DFT results

* Si2CN4 in Pc, Fe substituting for Si, 1 in 8: PBEsol (remark: doubtful: it relaxed to a cell whose proportions differ from the given one's by over 8%) total magnetization of the cell 4 μ_B, maximum local spin moment 2.752 μ_B
* trigonal TaCo2P2 in P-3m1, Te incorporated on the P sublattice, 1 in 12: r2SCAN+SOC (remark: doubtful: it includes the strain energy of another functional's geometry) substitutional energy 3.33 eV
* PdPtSn in P-62m, Ga substituting for Pt, 1 in 9: r2SCAN+rVV10 density of states within about 0.4 eV of the Fermi energy 0.260 states/eV per atom
* W7Cr6 in R-3m, (10-11) surface, 12.4 Å film: MACE-MPA-0 (machine-learned potential) surface energy 2.96 J/m2
* rhombohedral Sc5N4 in R-3m, neutral vacancy on the N sublattice (site 1 of 2), 36-atom cell, N-rich: r2SCAN ΔEf 4.91 eV
* Fe2RhAu, (100) film, about 8 Å thick ({110} on the underlying tetragonal axes), with Ag for the outermost Au: TM density of states within about 0.2 eV of the Fermi energy 0.850 states/eV per atom, spin polarization near the Fermi level -53.32 %, maximum local spin moment 3.090 μ_B
* tetragonal ZrCu2Si2(1 0 0) surface in I4/mmm, 7.4 Å film: r2SCAN+SOC work function Φ 4.67 eV
* tetragonal Ca2Ru3CoGe4 in P-4m2: r2SCAN length of lattice vector a 4.164 Å, lattice parameter c 10.13 Å